Computed values

gas-phase abstraction Ir(EtCp)(CO)2 + H → Ir(cyclo[C(CHCH3)CHCHCHCH])(CO)2 + H2
functional: ωB97X-D3(BJ)
entropy change of the reaction at 298 K and 1 bar: 31.8 J/(mol K)
zero-point energy correction to the reaction enthalpy: -11.3 kJ mol⁻¹

gas-phase reaction Nb(OH)3F2 + H2O → Nb(OH)4F + HF
functional: ωB97X-D3(BJ)
entropy change of the reaction at 298 K and 1 bar: -16.4 J/(mol K)
zero-point energy correction to the reaction enthalpy: -2.9 kJ mol⁻¹

gas-phase protolytic ligand exchange between InCl3 and CH3CH(CH3)OH forming In(CH3CH(CH3)O)Cl2 and HCl
functional: ωB97X-D3(BJ)
entropy change of the reaction at 298 K and 1 bar: -25.9 J/(mol K)
zero-point energy correction to the reaction enthalpy: -11.2 kJ mol⁻¹

gas-phase reaction NbF5 + HBr → NbBrF4 + HF
functional: ωB97X-D3(BJ)
entropy change of the reaction at 298 K and 1 bar: 5.3 J/(mol K)
zero-point energy correction to the reaction enthalpy: 4.8 kJ mol⁻¹

gas-phase ligand-exchange reaction SiBr4 + SiH(CH3)3 → SiHBr3 + SiBr(CH3)3
functional: ωB97X-D3(BJ)
entropy change of the reaction at 298 K and 1 bar: 15.4 J/(mol K)
zero-point energy correction to the reaction enthalpy: 1.9 kJ mol⁻¹

the gas-phase protolysis Ru(Me-amd)2(CO)2 + CH3CH(CH3)OH → Ru(CH3CH(CH3)O)(Me-amd)(CO)2 + HMe-amd, HMe-amd: N,N'-dimethylacetamidine, Me-amd: N,N'-dimethylacetamidinate
functional: ωB97X-D3(BJ) (ωB97X-V for some structures)
entropy change of the reaction at 298 K and 1 bar: 11.7 J/(mol K)
zero-point energy correction to the reaction enthalpy: -0.6 kJ mol⁻¹

gas-phase reaction W(CH3)5(NH2) + NH3 → W(CH3)4(NH2)2 + CH4
functional: ωB97X-D3(BJ)
entropy change of the reaction at 298 K and 1 bar: -23.7 J/(mol K)
zero-point energy correction to the reaction enthalpy: 4.5 kJ mol⁻¹

the gas-phase insertion Ta(CH3)3Cl2 + SiHCl → Ta(SiHCl2)(CH3)3Cl
functional: ωB97X-D3(BJ)
entropy change of the reaction at 298 K and 1 bar: -168.3 J/(mol K)
zero-point energy correction to the reaction enthalpy: 11.0 kJ mol⁻¹